Computed values

With LAK on r²SCAN geometries, we obtain for an H atom (of a hydroxyl; nearest O at 0.964 and 2.64 Å; its O has Ga at 1.95 Å (which has 5 O), In at 2.28 Å (6 O)) at interstitial H (charge -1; as a hydroxyl; nearest metals Ga at 2.4 Å, Zn at 2.8 Å, In at 2.9 Å, Ga at 3.0 Å and Ga at 3.2 Å) in amorphous InGaZnO<sub>4</sub> with a low mass density of 5.24 g cm⁻³ (remark: such values missed their lab check, which had only other elements; a learned potential made the glass; it may ionize in a larger cell; metals trap two of the electrons, and in HSE06 such forms are almost never as stable as charge +1; includes a lasting rearrangement of the glass) a quadrupole coupling C_Q of ²H of 0.309 MHz and a field-gradient asymmetry η of 0.06.